- Ba4Mg(CN2)4F2(001) surface (#14), outermost layer BaN2, subsurface C: r2SCAN surface energy 0.77 J/m^2
- Sr2TeF2 (#139), F_i, in the growth limit that most favours this defect: r2SCAN with HSE06 band edges formation energy with the Fermi level at midgap 0.68 eV
- Na4CoO4(101) surface (#2), outermost layer Na, subsurface NaO: r2SCAN+U surface energy 0.56 J/m^2
- Ca2NiWO6(001) surface (#14), outermost layer 2 O, subsurface NiW, from the bulk band edges: HSE06 ionization potential 7.27 eV
- Sc3In3ZrSe8 (#166), Nb_Zr, in the growth limit that most favours this defect: r2SCAN+rVV10 with HSE06 band edges (remark: further charges may be stable) formation energy with the Fermi level at midgap 0.89 eV
- Cs2KTiF6(011) surface (#71), outermost layer half a layer of K, subsurface Cs: r2SCAN+U (remark: The ionisation energy lies outside the usual range, so it may be wrong) surface energy 0.36 J/m^2
- NaBS2O8 (#13), Na_i, in the growth limit that most favours this defect: r2SCAN with HSE06 band edges (remark: further charges may be stable) defect formation energy at the valence band maximum (q = +1) -2.28 eV
- baddeleyite (zirconia), Ga_Zr: HSE06 defect magnetic moment μ in the q = 0 state 1 μ_B, defect magnetic moment μ in the q = -1 state 0 μ_B
- Hf2NiP(10-1) surface (#11), outermost layer 2 Hf, subsurface NiP: r2SCAN surface energy 1.92 J/m^2
- Sr3CaO4(010) surface (#65), outermost layer SrCaO2, subsurface Sr2O2, from the bulk band edges: HSE06 ionization potential 4.87 eV
- strontium pyrotantalate (Sr2Ta2O7) (#63), (100) facet, outermost layer Sr2Ta2O7, subsurface Sr2Ta2O7: r2SCAN displacement of surface strontium atoms away from the middle of the slab -0.13 Å, displacement of surface tantalum atoms away from the middle of the slab -0.12 Å
- Ba5Bi2O10 (#9), V_O, lattice site 4a (0.45 0.42 0.37), host decomposition products as atomic reservoirs: r2SCAN with HSE06 band edges formation energy with the Fermi level at midgap 0.07 eV